1. Hg2TcCl8 (C2/m): r2SCAN+rVV10 average on-site plus induced spin moment μ_s per Tc 3 μ_B